Ba2SrAu3In9 in Fmm2, no. 42 by GGA-PBEsol -> volume per atom 27 Å^3/atom
Mg8Cu5AuGe2 in C2/m, no. 12 by PET-OMat-S (machine-learned potential) -> volume per atom 17 Å^3/atom
Mg2HgZnS4 in P3m1, no. 156 by r²SCAN -> volume per atom 23 Å^3/atom
WCr3Al2C2 in P3m1, no. 156 by GGA-PBEsol -> volume per atom 11 Å^3/atom
Nb4Pd5Pt in Amm2, no. 38 by GGA-PBEsol -> volume per atom 16 Å^3/atom
V2CrMo3Mn6 in I4mm, no. 107 by SevenNet-l3i5 (machine-learned potential) -> volume per atom 12 Å^3/atom
Pd3AsSe in C2/m, no. 12 by r²SCAN -> volume per atom 18 Å^3/atom
Ti2Ru4Ni2AlSi3 in I4mm by r²SCAN -> volume per atom 13 Å^3/atom
LaRuCo2 in R3m, no. 160 by r²SCAN -> volume per atom 19 Å^3/atom
Hf2Zr3Se4Te6 in Cm, no. 8 by r²SCAN+D3(BJ) -> volume per atom 29 Å^3/atom
Bi2Sb4SeTe8 in C2/m, no. 12 by rVV10 -> volume per atom 34 Å^3/atom
MgAgCu2 in I-4m2, no. 119 by EAM (force field) -> volume per atom 16 Å^3/atom
Co4Pt5Ni in P4/mmm by r²SCAN -> volume per atom 13 Å^3/atom
Sc2Ge2Se5 in Cm, no. 8 by r²SCAN -> volume per atom 24 Å^3/atom
Hf4Zr2MnZn5 in Cm, no. 8 by GGA-PBEsol -> volume per atom 17 Å^3/atom
Mg2HgSe3 in Cc, no. 9 by GGA-PBEsol -> volume per atom 27 Å^3/atom
SrCd6Zn2Ag2 in Amm2 by r²SCAN -> volume per atom 22 Å^3/atom
CsPb2F5 in I4/mmm, no. 139 by r²SCAN -> volume per atom 19 Å^3/atom
Zn3Hg2Se2Te3 in Cm by GGA-PBEsol -> volume per atom 28 Å^3/atom
Y3AuAl3Si2 in P-62m, no. 189 by r²SCAN -> volume per atom 20 Å^3/atom
Ti4Ga5Sn in P4/m by MACE-MPA-0 (machine-learned potential) -> volume per atom 17 Å^3/atom
AlB2-type NbB2 in P6/mmm by r²SCAN -> volume per atom 9 Å^3/atom
Ta3Mn3Co3Al2Ga in Imm2 by MACE-MPA-0 (machine-learned potential) -> volume per atom 13 Å^3/atom
BaAgI3 in C2/m, no. 12 by MACE-MPA-0 (machine-learned potential) -> volume per atom 43 Å^3/atom